Simulation summary

1. RuAl [Pm-3m], adsorbed atomic Cl on the (110) surface, unreconstructed, with the step along [1-11], on the vicinal (5 4 -1) surface with terraces 10.9 Å wide, one Cl per 10.3 Å of step, with Cl at the step, bonded to 1 Al of the terrace, 1 Ru of the terrace and 1 Ru of the step's edge: GGA-PBEsol vertical distance above the unrelaxed step edge 1.86 angstrom, lateral offset from the unrelaxed step edge toward the lower terrace -1.63 angstrom, closest Cl-Al contact 2.43 angstrom
2. Ru [P63/mmc], solute W on the (0001) surface, unreconstructed, with the B step (close-packed, with a triangular microfacet), on the vicinal (01-19) surface with terraces 10.5 Å wide on average, between A and B steps in turn, one W per 8.1 Å of step, with W attached to the step as an adatom: GGA-PBEsol vertical distance above the unrelaxed step edge -0.28 angstrom, lateral offset from the unrelaxed step edge toward the lower terrace 2.24 angstrom, closest W-Ru contact 2.42 angstrom
3. Co [No. 225], Ag solute atom at the (111) surface, Ag adsorbed against a close-packed step (type B, triangular microfacet), adatom spacing 7.3 Å along the step, unreconstructed vicinal (332) with 11.3 Å terraces: GGA-PBEsol vertical distance above the unrelaxed step edge 0.16 angstrom, lateral offset from the unrelaxed step edge toward the lower terrace 2.27 angstrom, closest Ag-Co contact 2.60 angstrom
4. Rh [No. 225], Ru solute atom at the (111) surface, Ru substituting for an edge Rh atom of the close-packed B-type step (triangular microfacet) on unreconstructed vicinal (332), terrace width 12.3 Å, one Ru per 8.0 Å of step: GGA-PBEsol vertical distance above the unrelaxed step edge -0.15 angstrom, lateral offset from the unrelaxed step edge toward the lower terrace -0.15 angstrom, closest Ru-Rh contact 2.49 angstrom